Task: estimate the HSE06 result for Be on B's site next to C on B's site in h-BN in P63/mmc (at the measured lattice, charge -1, spin 1/2, about Cs symmetry, nucleus: N with 1 C at 1.36 Å, 1 B at 1.41 Å and 1 Be at 1.56 Å, 1.36 Å from the atom with the most spin).
Answer: isotropic ¹⁴N hyperfine coupling a -6.96 MHz, axial ¹⁴N hyperfine coupling b (A∥ = a + 2b) 1.53 MHz, quadrupole coupling eQVzz/h of ¹⁴N -2.70 MHz, field-gradient asymmetry η 0.86, net spin on the atom (in its Voronoi cell) 0.034 electrons and net s spin on the atom (in its PAW sphere) -0.003 electrons

Q: What does PBEsol on HSE06 geometries give for Mo substituting for Al (Mo_{Al}) in wurtzite AlN (charge -1, spin 2, about C1 symmetry, nucleus: N with 3 Al at 1.86 Å and 1 Mo at 2.12 Å, 2.12 Å from the atom with the most spin)?
A: The isotropic ¹⁴N hyperfine coupling a is -1.58 MHz, the axial ¹⁴N hyperfine coupling b (A∥ = a + 2b) is -0.73 MHz, the quadrupole coupling eQVzz/h of ¹⁴N is 0.74 MHz and the net spin on the atom (in its Voronoi cell) is 0.137 electrons.

Q: What does DD-PBE0 on HSE06 geometries give for Li substituting for Ga paired with Si substituting for Ga (Li_{Ga}–Si_{Ga}) in wurtzite GaN (charge 0, spin 1/2, about Cs symmetry, nucleus: N with 4 Ga at 1.95 Å, 3.0 Å from the atom with the most spin)?
A: The isotropic ¹⁴N hyperfine coupling a is 3.47 MHz, the axial ¹⁴N hyperfine coupling b (A∥ = a + 2b) is 2.65 MHz, the quadrupole coupling eQVzz/h of ¹⁴N is 0.30 MHz and the net spin on the atom (in its Voronoi cell) is 0.046 electrons.

Task: estimate the DD-PBE0 on HSE06 geometries result for Pb substituting for Si (Pb_{Si}) in beta-Si₃N₄ (charge -1, spin 1/2, about Cs symmetry, nucleus: N with 2 Si at 1.66 Å and 1 Pb at 2.12 Å, 2.12 Å from the atom with the most spin) (remark: this charge is never the stable one).
Answer: isotropic ¹⁴N hyperfine coupling a 54.3 MHz, axial ¹⁴N hyperfine coupling b (A∥ = a + 2b) 5.63 MHz, quadrupole coupling eQVzz/h of ¹⁴N -2.10 MHz and net spin on the atom (in its Voronoi cell) 0.113 electrons